Simulation summary

With phonons alone in r2SCAN, at 300 K, we obtain for Pt$_2$InSb (space group No. 51) a r2SCAN electron mean free path at room temperature of 12.4 nm. Calculations on K5CdP (space group P-6m2) with phonons alone in r2SCAN, at 300 K yield a r2SCAN electron mean free path at room temperature of 33.0 nm. Calculations on YbAlSi (space group No. 109) with phonons alone in r2SCAN, at 300 K yield a r2SCAN electron mean free path at room temperature of 7.3 nm. Calculations on TlCa$_{2}$N (space group R$\bar{3}$m) with phonons alone in r2SCAN, at 300 K yield a r2SCAN electron mean free path at room temperature of 2.6 nm. Calculations on Zr2SiAsTe2 (space group P-4m2) with phonons alone in r2SCAN, at 300 K yield a r2SCAN electron mean free path at room temperature of 14.6 nm. With phonons alone in r2SCAN, at 300 K, we obtain for AcCuSb2 (space group P4/nmm) a r2SCAN electron mean free path at room temperature of 4.2 nm. Calculations on LiNi$_2$Al (space group No. 225) with phonons alone in r2SCAN, at 300 K yield a r2SCAN electron mean free path at room temperature of 18.0 nm. With phonons alone in r2SCAN, at 300 K, we obtain for CsRh$_2$As$_2$ (space group No. 139) a r2SCAN electron mean free path at room temperature of 12.3 nm. With phonons alone in r2SCAN, at 300 K, we obtain for Ca$_2$Pd$_3$Al (space group No. 166) a r2SCAN electron mean free path at room temperature of 11.9 nm. With phonons alone in r2SCAN, at 300 K, we obtain for NbMo2 (space group I4/mmm) a r2SCAN electron mean free path at room temperature of 20.3 nm. With phonons alone in r2SCAN, at 300 K, we obtain for ScTi$_2$B$_4$C (space group No. 166) a r2SCAN electron mean free path at room temperature of 17.7 nm. Calculations on CaNiSiN (space group No. 129) with phonons alone in r2SCAN, at 300 K yield a r2SCAN electron mean free path at room temperature of 9.7 nm. With phonons alone in r2SCAN, at 300 K, we obtain for La$_2$PSe (space group No. 166) a r2SCAN electron mean free path at room temperature of 9.9 nm. With phonons alone in r2SCAN, at 300 K, we obtain for CaZnSi (space group P63/mmc) a r2SCAN electron mean free path at room temperature of 18.0 nm. With phonons alone in r2SCAN, at 300 K, we obtain for CaCu4In (space group F-43m) a r2SCAN electron mean free path at room temperature of 9.1 nm. With phonons alone in r2SCAN, at 300 K, we obtain for LaCuSi (space group No. 194) a r2SCAN electron mean free path at room temperature of 9.2 nm. With phonons alone in r2SCAN, at 300 K, we obtain for LiSr2PdH5 (space group Pmmm) a r2SCAN electron mean free path at room temperature of 5.3 nm. Calculations on Heusler Ni$_2$TiAl with phonons alone in r2SCAN, at 300 K yield a r2SCAN electron mean free path at room temperature of 2.5 nm. With phonons alone in r2SCAN, at 300 K, we obtain for YCdIn2 (space group P4/mmm) a r2SCAN electron mean free path at room temperature of 15.6 nm. With phonons alone in r2SCAN, at 300 K, we obtain for ScNi2Al (space group Fm-3m) a r2SCAN electron mean free path at room temperature of 7.3 nm. With phonons alone in r2SCAN, at 300 K, we obtain for ytterbium nickel borocarbide (space group No. 139) a r2SCAN electron mean free path at room temperature of 11.8 nm. With phonons alone in r2SCAN, at 300 K, we obtain for SrMg$_2$Al$_2$ (space group No. 139) a r2SCAN electron mean free path at room temperature of 10.9 nm. Calculations on LiPd$_2$H (space group No. 139) with phonons alone in r2SCAN, at 300 K yield a r2SCAN electron mean free path at room temperature of 25.7 nm. With phonons alone in r2SCAN, at 300 K, we obtain for TiPd$_3$ (space group No. 139) a r2SCAN electron mean free path at room temperature of 12.1 nm. With phonons alone in r2SCAN, at 300 K, we obtain for Th2GeAs (space group P4/mmm) a r2SCAN electron mean free path at room temperature of 9.5 nm. With phonons alone in r2SCAN, at 300 K, we obtain for NiPtInSb (space group No. 156) a r2SCAN electron mean free path at room temperature of 11.8 nm. With phonons alone in r2SCAN, at 300 K, we obtain for SrGeH (space group No. 63) a r2SCAN electron mean free path at room temperature of 5.7 nm. Calculations on HfTe (space group No. 129) with phonons alone in r2SCAN, at 300 K yield a r2SCAN electron mean free path at room temperature of 4.7 nm. With phonons alone in r2SCAN, at 300 K, we obtain for NbBeB (space group No. 194) a r2SCAN electron mean free path at room temperature of 32.9 nm. Calculations on LiZrSiAs (space group No. 129) with phonons alone in r2SCAN, at 300 K yield a r2SCAN electron mean free path at room temperature of 16.8 nm. With phonons alone in r2SCAN, at 300 K, we obtain for LiPdAl$_2$ (space group No. 225) a r2SCAN electron mean free path at room temperature of 19.8 nm. Calculations on SrCoSi (space group No. 129) with phonons alone in r2SCAN, at 300 K yield a r2SCAN electron mean free path at room temperature of 12.7 nm.